DFT-PBEsol predicts that cubic titanium(III) nitride (Fm-3m, #225) (fully relaxed (111)[11-2] shear deformation) has a true shear stress (at 1.4% shear strain) of 3.20 GPa, a true shear stress (at 3.5% shear strain) of 7.89 GPa, a true shear stress (at 7% shear strain) of 15.5 GPa, a true shear stress (at 10.5% shear strain) of 22.9 GPa and a true shear stress (at 14% shear strain) of 29.5 GPa.

DFT-PBEsol gives hexagonal rhenium (P6<sub>3</sub>/mmc, #194) (fully relaxed (0001)[2-1-10] shear deformation) (remark: in r2SCAN the structure is unstable, or nearly so, even before it's strained) a true shear stress (at 1.4% shear strain) of 2.46 GPa, a true shear stress (at 3.5% shear strain) of 6.07 GPa, a true shear stress (at 7% shear strain) of 11.8 GPa, a true shear stress (at 10.5% shear strain) of 16.4 GPa, a true shear stress (at 12.2% shear strain) of 17.8 GPa and a true shear stress (at 14% shear strain) of 18.2 GPa.